ZrPtSe₂Te₂ (Pm) / PBE+D3(BJ) / average interlayer distance d 5.873 angstrom